Calculations on zinc blende boron phosphide (F$\bar{4}$3m, No. 216) (ε$_{biax}$ = +2.4% in the (110) plane, all other strains zero) with PBEsol yield a mean distance to the closest neighbouring atom of 1.978 Å, a shortest B–X distance (X in the first shell) of 1.978 Å and a longest B bond length in the first coordination shell of 2.000 Å.
With PBE, we obtain for B20 osmium monosilicide a calculated band gap E$_{g}$ of 0.5 eV. In experiments on it, the band gap is 0.34 eV (cubic).
With r²SCAN+rVV10, we obtain for iron(II,III) sulfide (Fe$_{3}$S$_{4}$) (Fd$\bar{3}$m, No. 227) a total magnetic moment per atom of 0.3 μB/atom.
With PBE, we obtain for HfV$_{5}$N$_{6}$ (P$\bar{6}$m2, No. 187) an average volume per atom of 9 Å³ per atom.